Task: estimate the r²SCAN+rVV10, against HSE06's band edges result for Cu at the Mg position in tetragonal ordered Mg0.4Cd0.6Te0.2S0.8 (I-4m2).
Answer: acceptor level above the VBM 0.98 eV and depth of the deepest CTL from the closest band edge 0.79 eV

Q: What does a hydrogen-like model (on r²SCAN+rVV10's band mass) give for interstitial N in rhombohedral ordered Sn0.125Ge0.875Te (R3m) (remark: a hydrogen-like estimate)?
A: The acceptor level above the VBM is 0.00 eV.

Task: estimate the a hydrogen-like model (on r²SCAN+rVV10's band mass) result for interstitial F in MgHg2Cd2Se5 (I-4m2) (remark: a hydrogen-like estimate).
Answer: acceptor level above the VBM 0.06 eV and depth of the deepest CTL from the closest band edge 0.06 eV

Q: What does r²SCAN, against HSE06's band edges give for an O interstitial in triclinic Hf2N2O (P1)?
A: The acceptor level above the VBM is 0.59 eV and the depth of the deepest CTL from the closest band edge is 0.59 eV.

Task: estimate the r²SCAN, against HSE06's band edges result for Na on Ca's site in CaGe2O5 (P-1).
Answer: acceptor level above the VBM 1.48 eV

Q: What does a hydrogen-like model (on r²SCAN+rVV10's band mass) give for Ca at the Sc position in cubic GeSc2Se4 (Fd-3m) (remark: a hydrogen-like estimate)?
A: The acceptor level above the VBM is 0.01 eV and the depth of the deepest CTL from the closest band edge is 0.01 eV.

Q: What does r²SCAN+rVV10, against HSE06's band edges give for Si at the P position in zinc blende InP (F-43m)?
A: The acceptor level above the VBM is 0.19 eV and the depth of the deepest CTL from the closest band edge is 0.19 eV.

Task: estimate the r²SCAN, against HSE06's band edges result for Sn at the Si position in cubic N2Si (Pa-3).
Answer: acceptor level above the VBM 4.02 eV and depth of the deepest CTL from the closest band edge 2.72 eV

Task: estimate the r²SCAN+rVV10, against HSE06's band edges result for As at the Se position in trigonal ordered MgTe0.8Se0.2 (P3m1).
Answer: acceptor level above the VBM 1.02 eV and depth of the deepest CTL from the closest band edge 1.02 eV

Q: What does r²SCAN, against HSE06's band edges give for Be at the Al position in tetragonal ordered Al2CSe0.5S0.5 (I-4)?
A: The acceptor level above the VBM is 0.62 eV and the depth of the deepest CTL from the closest band edge is 0.62 eV.

Task: estimate the a hydrogen-like model (on r²SCAN's band mass) result for Ga on Si's site in Ag2CdSiTeS3 (Cm) (remark: a hydrogen-like estimate).
Answer: acceptor level above the VBM 0.11 eV and depth of the deepest CTL from the closest band edge 0.11 eV

Q: What does r²SCAN, against HSE06's band edges give for P at the Se position in monoclinic Bi2O10Se3 (C2/c)?
A: The acceptor level above the VBM is 1.16 eV and the depth of the deepest CTL from the closest band edge is 1.16 eV.

Q: What does a hydrogen-like model (on r²SCAN's band mass) give for Ca at the Al position in cubic AlN (aluminum nitride) (Fm-3m) (remark: a hydrogen-like estimate)?
A: The acceptor level above the VBM is 0.05 eV and the depth of the deepest CTL from the closest band edge is 0.05 eV.

Task: estimate the r²SCAN+rVV10, against HSE06's band edges result for Mn at the In position in tetragonal ordered CuIn0.5Al0.5Te2 (I-4).
Answer: acceptor level above the VBM 0.13 eV and depth of the deepest CTL from the closest band edge 0.13 eV

Task: estimate the r²SCAN, against HSE06's band edges result for vanadium at the Mo position in orthorhombic Al2Mo3O12.
Answer: acceptor level above the VBM 2.12 eV and depth of the deepest CTL from the closest band edge 2.12 eV

Q: What does r²SCAN, against HSE06's band edges give for Fe at the Al position in tetragonal In2AlP3 (indium aluminum phosphide) (I-4m2)?
A: The acceptor level above the VBM is 1.03 eV and the depth of the deepest CTL from the closest band edge is 1.03 eV.

Task: estimate the r²SCAN, against HSE06's band edges result for As on S's site in CdZn4Se4S (Imm2).
Answer: acceptor level above the VBM 0.87 eV and depth of the deepest CTL from the closest band edge 0.87 eV

Q: What does r²SCAN, against HSE06's band edges give for Mn at the Ge position in orthorhombic Ag2GeS3 (Cmc21)?
A: The acceptor level above the VBM is 0.75 eV, the depth of the deepest CTL from the closest band edge is 0.75 eV, the photon energy ħω_max at the maximum of the defect emission band is 0.77 eV and the classical energy barrier to non-radiative capture at the defect is 1.29 eV.

Q: What does r²SCAN+rVV10, against HSE06's band edges give for Mn on Sn's site in MgZnSn2As4 (I-4)?
A: The acceptor level above the VBM is 0.39 eV, the depth of the deepest CTL from the closest band edge is 0.39 eV, the photon energy ħω_max at the maximum of the defect emission band is 0.46 eV and the classical energy barrier to non-radiative capture at the defect is 0.44 eV.

Q: What does a hydrogen-like model (on r²SCAN+rVV10's band mass) give for Si at the Sb position in monoclinic ordered CdSnSb0.5As1.5 (C2) (remark: a hydrogen-like estimate)?
A: The acceptor level above the VBM is 0.10 eV and the depth of the deepest CTL from the closest band edge is 0.09 eV.

Q: What does a hydrogen-like model (on r²SCAN+rVV10's band mass) give for K at the Ge position in monoclinic GeSc2Te4 (C2/m) (remark: a hydrogen-like estimate)?
A: The acceptor level above the VBM is 0.00 eV and the depth of the deepest CTL from the closest band edge is 0.00 eV.

Task: estimate the r²SCAN+rVV10, against HSE06's band edges result for Pt on Cu's site in CuGaTeSe (I212121).
Answer: acceptor level above the VBM 0.77 eV, depth of the deepest CTL from the closest band edge 0.45 eV, photon energy ħω_max at the maximum of the defect emission band 0.68 eV and classical energy barrier to non-radiative capture at the defect 1.33 eV

Q: What does r²SCAN+rVV10, against HSE06's band edges give for Cu at the Cd position in orthorhombic CdBeTe2 (cadmium beryllium telluride) (Pna21)?
A: The acceptor level above the VBM is 0.54 eV and the depth of the deepest CTL from the closest band edge is 0.54 eV.

Q: What does r²SCAN+rVV10, against HSE06's band edges give for Cu at the Cd position in monoclinic Cd2ZnTe3 (cadmium zinc telluride) (Cc)?
A: The acceptor level above the VBM is 0.21 eV and the depth of the deepest CTL from the closest band edge is 0.21 eV.

Task: estimate the a hydrogen-like model (on r²SCAN+rVV10's band mass) result for Tl at the Ge position in rhombohedral As2GeSe4 (R-3m) (remark: a hydrogen-like estimate).
Answer: acceptor level above the VBM 0.00 eV and depth of the deepest CTL from the closest band edge 0.00 eV

Task: estimate the a hydrogen-like model (on r²SCAN+rVV10's band mass) result for interstitial F in monoclinic HgCd2Te3 (mercury cadmium telluride) (Cc) (remark: a hydrogen-like estimate).
Answer: acceptor level above the VBM 0.03 eV and depth of the deepest CTL from the closest band edge 0.03 eV

Task: estimate the a hydrogen-like model (on r²SCAN's band mass) result for Zn at the B position in tetragonal AgBSe2 (I-42d) (remark: a hydrogen-like estimate).
Answer: acceptor level above the VBM 0.06 eV and depth of the deepest CTL from the closest band edge 0.06 eV

Q: What does r²SCAN, against HSE06's band edges give for interstitial Cl in cubic BC4CuN4 (P-43m)?
A: The acceptor level above the VBM is 2.45 eV and the depth of the deepest CTL from the closest band edge is 2.38 eV.

Task: estimate the r²SCAN, against HSE06's band edges result for an O interstitial in rhombohedral Sc3IrO6 (scandium iridium oxide) (R-3).
Answer: acceptor level above the VBM 1.06 eV and depth of the deepest CTL from the closest band edge 1.53 eV

Q: What does r²SCAN+rVV10, against HSE06's band edges give for Ge at the Ta position in orthorhombic As3Ba3OTa (Pnma)?
A: The acceptor level above the VBM is 0.39 eV and the depth of the deepest CTL from the closest band edge is 0.39 eV.

Task: estimate the r²SCAN, against HSE06's band edges result for Zn at the Si position in zinc blende Ge0.5Si0.5 (F-43m).
Answer: acceptor level above the VBM 0.23 eV and depth of the deepest CTL from the closest band edge 0.48 eV

Q: What does r²SCAN+rVV10, against HSE06's band edges give for Ge on Se's site in Ge4TeSe3 (Pmn21)?
A: The acceptor level above the VBM is 0.22 eV and the depth of the deepest CTL from the closest band edge is 0.22 eV.